{"formula": "β-trisilicon tetranitride", "case": "Al in an interstitial position, charge +3, no free-carrier scattering, 1e20 defects/cm³", "xc": "HSE06 (partly with r²SCAN force constants) + T-matrix and Boltzmann transport", "remark": "the same calculation in r2SCAN missed its lab check on dopants that give free carriers; the defect's scattering is probably a little low; this method makes the pure crystal's conductivity far too high", "⟨τ_ph-def⁻¹⟩ at 2 THz (IFC perturbation only) [ns⁻¹]": 0.39, "⟨τ_ph-def⁻¹⟩ at 3 THz (IFC perturbation only) [ns⁻¹]": 4.6, "⟨τ_ph-def⁻¹⟩ at 4 THz (IFC perturbation only) [ns⁻¹]": 8.0, "⟨τ_ph-def⁻¹⟩ at 6 THz (IFC perturbation only) [ns⁻¹]": 110, "⟨τ_ph-def⁻¹⟩ at 8 THz (IFC perturbation only) [ns⁻¹]": 100, "⟨τ_ph-def⁻¹⟩ at 12 THz (IFC perturbation only) [ns⁻¹]": 100}